Calculated properties

Task: estimate the r2SCAN+rVV10 result for TiW2Se2S4 (P3m1).
Answer: Bader volume averaged over Ti sites 9.3 Å3, Bader volume averaged over W sites 13.2 Å3, Bader volume averaged over Se sites 26.8 Å3 and Bader volume averaged over S sites 22.3 Å3

Task: estimate the r2SCAN result for Pd₃CuAg₂ intermetallic (Cmmm, no. 65).
Answer: Bader volume averaged over Pd sites 16.2 Å3, Bader volume averaged over Cu sites 11.5 Å3 and Bader volume averaged over Ag sites 15.4 Å3

Q: What does r2SCAN give for Ni3Al4 (Ia-3d)?
A: The Bader volume averaged over Ni sites is 21.0 Å3 and the Bader volume averaged over Al sites is 6.9 Å3.

Q: What does r2SCAN give for La₂CoGa intermetallic (P2₁/m, no. 11)?
A: The Bader volume averaged over La sites is 26.2 Å3, the Bader volume averaged over Co sites is 22.6 Å3 and the Bader volume averaged over Ga sites is 26.7 Å3.

Task: estimate the r2SCAN result for LiLaOTe (P4/nmm, no. 129).
Answer: Bader volume averaged over Li sites 3.8 Å3, Bader volume averaged over La sites 20.5 Å3, Bader volume averaged over O sites 13.9 Å3 and Bader volume averaged over Te sites 48.5 Å3

Task: estimate the r2SCAN result for Ag2Au8Ge (P4/mmm).
Answer: Bader volume averaged over Ag sites 15.3 Å3, Bader volume averaged over Au sites 19.2 Å3 and Bader volume averaged over Ge sites 13.7 Å3

Q: What does r2SCAN give for YAu₃ intermetallic (Pm-3n, no. 223)?
A: The Bader volume averaged over Y sites is 13.8 Å3 and the Bader volume averaged over Au sites is 22.1 Å3.

Task: estimate the r2SCAN result for cobalt gallium germanide (CoGaGe) (Pnma, no. 62).
Answer: Bader volume averaged over Co sites 12.0 Å3, Bader volume averaged over Ga sites 14.2 Å3 and Bader volume averaged over Ge sites 16.9 Å3